DFT results

Sr4Cu3Mn2O4S4 (Ibam, No. 72) by r2SCAN meta-GGA → calculated density 5.11 g/cm³, energy above the lowest-energy combination of other phases 21 meV/atom, cohesion energy 4.75 eV atom⁻¹, density of states at the Fermi level 0.05 per eV per atom
BaPdAs (P213) by r2SCAN meta-GGA → calculated density 6.77 g/cm³, energy above the lowest-energy combination of other phases 5 meV/atom, cohesion energy 4.07 eV atom⁻¹, density of states at the Fermi level 0.28 per eV per atom
Ge2Te3 (P-31m) by HSE06 hybrid DFT → calculated density 5.67 g/cm³, energy above the lowest-energy combination of other phases 46 meV/atom
FeCo2 (P4/mmm, No. 123) by r2SCAN meta-GGA → calculated density 8.58 g/cm³, energy above the lowest-energy combination of other phases 11 meV/atom, cohesion energy 4.83 eV atom⁻¹, density of states at the Fermi level 0.70 per eV per atom
hexagonal GeSb4Te7 (P-3m1, No. 164) by r2SCAN+rVV10 → calculated density 6.35 g/cm³, cohesion energy 2.85 eV atom⁻¹ [measured: density = 6.503 g/cm³ (trigonal, calculated from lattice parameters)]
Ruddlesden–Popper Sr3Ti2O7 (I4/mmm, No. 139) by r2SCAN+rVV10 → calculated density 5.09 g/cm³, energy above the lowest-energy combination of other phases -2 meV/atom, cohesion energy 6.43 eV atom⁻¹
ZrCu5 (F-43m) by r2SCAN meta-GGA → calculated density 8.56 g/cm³, energy above the lowest-energy combination of other phases -2 meV/atom, cohesion energy 4.33 eV atom⁻¹, density of states at the Fermi level 0.60 per eV per atom
K2BeO2 (P2_1/c, No. 14) by r2SCAN meta-GGA → calculated density 2.50 g/cm³, energy above the lowest-energy combination of other phases -1 meV/atom, cohesion energy 4.24 eV atom⁻¹
Pt5Cu2Sn (Pbam, No. 55) by r2SCAN meta-GGA → calculated density 16.90 g/cm³, energy above the lowest-energy combination of other phases 31 meV/atom, cohesion energy 5.17 eV atom⁻¹, density of states at the Fermi level 0.62 per eV per atom
YSc4Zr (Amm2, No. 38) by GGA-PBEsol → calculated density 4.07 g/cm³, energy above the lowest-energy combination of other phases 24 meV/atom, density of states at the Fermi level 1.67 per eV per atom
Fe5AlSi4 (P4/mmm, No. 123) by r2SCAN meta-GGA → calculated density 6.72 g/cm³, energy above the lowest-energy combination of other phases 18 meV/atom, cohesion energy 4.84 eV atom⁻¹, density of states at the Fermi level 0.20 per eV per atom
Fe11O12 (P-1, No. 2) by r2SCAN+U → calculated density 5.63 g/cm³, energy above the lowest-energy combination of other phases 40 meV/atom
AgMg2GaS4 (Pmn2_1, No. 31) by r2SCAN+rVV10 → calculated density 3.35 g/cm³, energy above the lowest-energy combination of other phases 27 meV/atom, cohesion energy 3.90 eV atom⁻¹
SbSe2 (C2/m, No. 12) by r2SCAN+rVV10 → calculated density 5.64 g/cm³, energy above the lowest-energy combination of other phases -2 meV/atom, cohesion energy 2.98 eV atom⁻¹
AgSn4 (Ccce, No. 68) by r2SCAN meta-GGA → calculated density 7.54 g/cm³, energy above the lowest-energy combination of other phases 150 meV/atom, cohesion energy 3.03 eV atom⁻¹, density of states at the Fermi level 0.45 per eV per atom
inverse Heusler Fe2CoAl by r2SCAN meta-GGA → calculated density 7.04 g/cm³, energy above the lowest-energy combination of other phases 69 meV/atom, cohesion energy 4.63 eV atom⁻¹, density of states at the Fermi level 0.80 per eV per atom
CuAlTeSe (Cc, No. 9) by r2SCAN+rVV10 → calculated density 5.12 g/cm³, energy above the lowest-energy combination of other phases 15 meV/atom, cohesion energy 3.81 eV atom⁻¹
NaCaMgFeSi4O12 (C2, No. 5) by r2SCAN+U → calculated density 3.42 g/cm³, energy above the lowest-energy combination of other phases 0 meV/atom
orthorhombic BaGeO3 by r2SCAN meta-GGA → calculated density 5.02 g/cm³, energy above the lowest-energy combination of other phases 15 meV/atom, cohesion energy 5.37 eV atom⁻¹ [measured: BaGeO3 (hexagonal): density = 4.73 g/cm³]
KTlCl4 (I4_1/a, No. 88) by r2SCAN+rVV10 → calculated density 3.62 g/cm³, energy above the lowest-energy combination of other phases -5 meV/atom, cohesion energy 2.82 eV atom⁻¹
Li6ZnO4 (P4_2/nmc, No. 137) by r2SCAN meta-GGA → calculated density 2.92 g/cm³, energy above the lowest-energy combination of other phases -10 meV/atom, cohesion energy 3.97 eV atom⁻¹
Sb2S3 (P2_1/c, No. 14) by r2SCAN+rVV10 → calculated density 4.32 g/cm³, energy above the lowest-energy combination of other phases 34 meV/atom, cohesion energy 3.25 eV atom⁻¹ [measured: Sb2S3 (Pnma): cohesive energy = 3.12 eV per atom (heats of formation); Sb2S3 (stibnite, Pnma): density = 4.52 g/cm³]
Pt2InSb (P-6m2, No. 187) by r2SCAN+rVV10 → calculated density 12.92 g/cm³, energy above the lowest-energy combination of other phases -2 meV/atom, cohesion energy 4.98 eV atom⁻¹, density of states at the Fermi level 0.36 per eV per atom
Li3Zn (Fm-3m, No. 225) by r2SCAN+rVV10 → calculated density 2.21 g/cm³, energy above the lowest-energy combination of other phases 35 meV/atom, cohesion energy 1.70 eV atom⁻¹, density of states at the Fermi level 0.43 per eV per atom